Simulation summary

formula	space group	system	theory	result
MgTaZn6	Fm-3m, cubic	(110) face	DFT-r2SCAN	surface energy 1.52 J/m2
LiMg2Hf9N12	P-3m1, trigonal	(10-11) face	DFT-r2SCAN	surface energy 1.64 J/m2
Pb26BeS27	P3m1, trigonal	-	DFT-HSE06	computed bandgap energy 1.01 eV
Hf3CuBe5	P-62m	(11-21) surface	DFT-r2SCAN	surface energy 2.09 J/m2